MgMnPd<sub>2</sub> (R-3m, #166) was studied in PBEsol+DMFT, where its highest long-lived on-site d-electron moment in the paramagnetic (PM) phase equals 3.859 μB and its largest instantaneous d-shell magnetic moment equals 3.934 μB.

Within PET-MAD-S 1.6 (machine-learned potential), AgCu2SbS4 (I-42m) is found to have a second-order elastic constant C<sub>44</sub> of 29.61 GPa, a Hill-averaged Poisson ratio of 0.355, a speed of sound (longitudinal, polycrystalline) of 4.499 km/s, a transverse elastic wave velocity in the polycrystal of 2.135 km/s and a Debye temperature Θ<sub>D</sub> from the average sound velocity of 259.8 K.

Within r2SCAN meta-GGA, FeRu<sub>2</sub>Ga (Fm-3m, #225) (pressurized to 6 GPa) is found to have a lattice parameter a of 5.908 Å, a mass per unit volume of 10.56 g/cm^3, a mean nearest-neighbour distance of 2.558 Å and a mean distance between the ruthenium site and the 8 closest atoms of 2.558 Å.

Within rev-vdW-DF2, MgGeIn<sub>2</sub>O<sub>5</sub> (P3m1, #156) (fixed CdGeIn<sub>2</sub>O<sub>5</sub> cell) is found to have a calculated energy gap of 0.76 eV.

Within rVV10, W<sub>3</sub>TiS<sub>6</sub>Te<sub>2</sub> (Imm2, #44) is found to have a volume of 20.8 Å3/atom.

Mg4Cd4S7Se (P3m1) was studied in TASK, where its calculated energy gap equals 3.40 eV.

Within HSE06 hybrid DFT, Sn2TiTe2Se4 (C2/m) (-2% biaxial strain in the (001) plane) is found to have an electronic DOS in a window of about ±0.2 eV centered on the Fermi energy of 0.101 states/eV per atom.

Au<sub>5</sub>NiSb (P4/mmm, #123) (fixed Au<sub>5</sub>NiAs cell) was studied in vdW-DF3-opt1, where its electronic DOS in a window of about ±0.2 eV centered on the Fermi energy equals 0.471 states/eV per atom.

Ni<sub>3</sub>Fe (I4/mmm, #139) was studied in DFT (PBEsol), where its average Fermi velocity equals 2.408 10⁵ m/s, its spin polarization ratio near the Fermi energy equals -66.76 %, its arithmetic mean of the Voigt and Reuss shear moduli equals 107.2 GPa, its Hill-averaged Young's modulus equals 277.4 GPa, its second-order elastic constant C<sub>11</sub> equals 309.3 GPa and its second-order elastic constant C<sub>12</sub> equals 183.0 GPa.

Hg<sub>2</sub>SSe (R3m, #160) (R3m ordering, 12% unlike pairs) was studied in r2SCAN meta-GGA, where its energy relative to the R3m ordering with 25% unlike pairs equals -0.198 meV/atom.

C<sub>7</sub>H<sub>5</sub>Br<sub>2</sub>NO<sub>2</sub> (P-1, #2) (uniaxially strained by -2% along [001]) was studied in rVV10, where its calculated E<sub>g</sub> (direct) equals 2.655 eV.

Within DFT (PBEsol), Sc<sub>3</sub>C<sub>2</sub> (R-3m, #166) (pressurized to 5 GPa) is found to have an electronic DOS in a window of about ±0.2 eV centered on the Fermi energy of 0.420 states/eV per atom.